Computed values

Calculations on the monolayer MoSi₂N₄/Pd(100) interface with r2SCAN+rVV10 yield a Wad (unrelaxed) of 0.692 J/m^2, an interlayer spacing at the contact of 2.53 angstrom, a WF of the contact of 5.15 eV and a vacuum level shift on adding the 2D layer of -1.15 eV.
With r2SCAN+rVV10, we obtain for CdSnP₂(110) with a MoP(101̄0) overlayer a minimum interfacial distance of 2.17 angstrom and an interfacial dipole shift of 0.923 eV.
With r2SCAN+rVV10, we obtain for Ga₂AsP(001) [zincblende (100)] with an Ac(100) overlayer, lattice match 3 (remark: this method failed a lab check: work of separation) an interfacial work of separation of 2.16 J/m^2.
With r2SCAN, we obtain for MoPt2-type Pt₂V a net spin moment of 0.0 Bohr magnetons per atom.